Computed values

* ordered Cs0.4Rb0.6H (space group C2/m): optB88-vdW (remark: doubtful: it includes the strain energy of another functional's geometry) formation energy from the elements -0.28 eV atom⁻¹
* Ta2W3Ru4 (space group P-3m1): r2SCAN formation energy from the elements 0.02 eV atom⁻¹